Simulation summary

Co(tmeda)Cl adsorbed on Si-terminated CoSi2(111), tmeda: tetramethylethylenediamine
functional: rev-vdW-DF2
remark: some starts fell apart, so it may be short-lived
adsorbate Co–N bond length: 2.19 Å
adsorbate Co–Cl bond length: 2.46 Å